Computed values

| Compound | Symmetry | System | Method | Remark | Result |
|---|---|---|---|---|---|
| AlEt3 adsorbed on θ-TaN(0001), with a full layer of NH in the places of the next N | - | associative (non-dissociative) adsorption at 1.12 nm⁻² | vdW-DF2 | not checked against measurements; an idealized termination; counts from the monomer, though the vapour can be largely dimers | electronic adsorption energy ΔE$_{ads}$, exothermic negative -0.47 eV |
| baddeleyite (zirconium dioxide) | - | complex of a Nb atom occupying a Zr lattice site and the O vacancy, charge 0, spin 1/2, on the O site with 4 Zr at a mean 2.21 Å, about C1 symmetry, nucleus: Nb with 6 O at 2.04 to 2.26 Å, part of the defect and with the most spin | PBEsol on HSE06 geometries | transition-metal guests' couplings missed their lab check; much of the isotropic part may be the PAW potential's error; the PAW potential put a test molecule's isotropic part far off; the orbital term is left out, and may be large | isotropic part of the ⁹³Nb hyperfine tensor -82.8 MHz |
| vapor-phase conversion of HfI$_{4}$ to Hf((CH$_{3}$)$_{3}$CNH)I3 by protonolysis with (CH$_{3}$)$_{3}$CNH$_{2}$ (byproduct HI) | - | - | ωB97X-D3(BJ) | - | change in entropy from reactants to products at 298 K and 1 bar -2.3 J/(mol K); change in zero-point energy on reaction -16.0 kJ/mol |
| isolated SnO$_{2}$(110) slab of 2 cation planes built from the α-PbO$_{2}$-like Pbcn phase | - | hkl relative to a 4.7 Å × 5.7 Å × 5.2 Å cell, unpassivated | PBEsol on r²SCAN+rVV10 geometries | not checked against measurements | surface energy σ (mean of both faces) 1.3 J/m2; energy relative to bulk rutile (P42/mnm) 813.0 meV per cation; energy of the bulk counterpart above bulk rutile (P42/mnm) 42.4 meV per cation; magnitude of the vacuum-level step across the film 0.00 eV |
| germanium | Fd$\bar{3}$m | substitutional Fe on the Ge site at the Lomer dislocation core, Burgers vector 1/2⟨110⟩, line along ⟨110⟩, glide plane (001), core structure: 5/7 ring, one defect per 16.1 Å of line | HSE06 on r²SCAN geometries | the same calculation in r2SCAN missed its lab check in Si; a lower bound; may be much too strong, as the cell's other dislocations add to the shear; an electronic state is unsure; the crystal between the cell's cores is strongly sheared | binding energy to the dislocation, positive if they attract, Fermi level 12% of the way up the gap, charge -2 at the core and -1 in the bulk 0.92 eV |
| interstitial oxygen near the interface between amorphous HfO$_{2}$ and the underlying amorphous InGa$_{3}$Zn$_{2}$O$_{8}$ | - | a-HfO$_{2}$ at 0.0 Å from interface 2, charge state +2: 2 O, charge state -2: 2 Hf + 1 In + 1 Zn | HSE06 hybrid DFT | one site in one model; a metastable level; includes a wider rearrangement of the stack; the defect moves or rebonds away from this site; not converged with the cell's size; this method missed its lab check | E$_{t}$ − E$_{v}$ (-1/-2), a-HfO$_{2}$ 1.45 eV; E$_{c}$ − E(-1/-2), amorphous HfO$_{2}$ 4.10 eV |
| trimolybdenum silicide | Pm$\bar{3}$n | Cr$_{3}$Si-type crystal, [110] tensile test, cell otherwise free to relax | r2SCAN meta-GGA | - | lateral strain ε$_{lat}$ parallel to [001] at 15% axial extension -2.7 %; lateral strain ε$_{lat}$ parallel to [001] at 17.5% axial extension -3.2 % |
| phosphorus replacing a dangling-bond silicon atom back-bonded to three silicon atoms close to the Si(001)–Al$_{2}$O$_{3}$ interface | - | 0.6 Å deep in Si, interface 2, bottom Si(001)/Al$_{2}$O$_{3}$ interface | HSE06 hybrid DFT | one site in one model; not checked against measurements | passivation reaction energy (negative if exothermic) exchanging atoms with black P and Si (Fermi level at mid-gap of Si) -1.49 eV |